HSE06+D3(BJ) run on AsPSTe2 (space group #12) (remark: doubtful: the cell and its end members may not have kept one structure) finished: energy relative to the composition-weighted average of Te2As2S and Te2P2S in their R-3m forms = 10.35 meV/atom